Computed values

Y3Rh2AuIn3 (P31m) / TPSS / electronic density of states near the Fermi level (within about 0.4 eV): 0.634 states/eV per atom
Ag2BaGeSeS3 (No. 8) / revTPSS (remark: doubtful: it includes the strain energy of another functional's geometry) / ΔHf: -0.75 eV per atom
Zn4Cu4Ca, (101) film, about 11 Å thick, orientation given in the ordered crystal's axes, with manganese in place of the outermost copper / r²SCAN / WF: 3.86 eV
Ni2CoNaO6 (No. 12) / r²SCAN (remark: doubtful) / directionally averaged hole effective mass (harmonic mean): 6.478 m_e
HfPd2In (P4/mmm), Mg substituting for In, under +1.6% of biaxial strain in the (001) plane (on the ordered crystal's own axes), 1 in 8 / PET-MAD-S 1.6 (machine-learned potential) / substitutional energy: -0.25 eV
Ag3Al, (11-20) film, about 9 Å thick, with Au for the outermost Ag / PBEsol / electronic density of states near the Fermi level (within about 0.2 eV): 0.309 states/eV per atom
BiCu3Se4 (No. 31), (010) slab, 13.7 Å thick layer / SevenNet-l3i5 (machine-learned potential) / surface energy σ: 0.24 J/m²
WYC2 (No. 62), (110) slab, 5.8 Å thick layer / r²SCAN / electronic density of states near the Fermi level (within about 0.2 eV): 0.320 states/eV per atom
rhombohedral Sb2Te3 (No. 166), Cu(Sb), 7.14% Cu doping / r2SCAN+rVV10 / computed width of the largest electronic gap close to EF: 0.583 eV / computed E_LUMO − E_HOMO: 0.000 eV; vs measured: undoped Sb2Te3 (tetradymite, R-3m): band gap = 0.3 eV (298 K)
dittmarite-type KH2MnPO5, (100) slab, 5.7 Å thick layer / r²SCAN (remark: not the ground state) / computed band gap Eg: 2.75 eV
Al2BAs3 (I-4m2), neutral As-on-B antisite, 30-atom cell, from the pure elements / LAK (remark: doubtful: it includes the strain energy of another functional's geometry) / defect formation enthalpy ΔHf: 0.60 eV
Sr3As2 (No. 71), (100) slab, 9.1 Å thick layer / r²SCAN / surface energy σ: 0.76 J/m²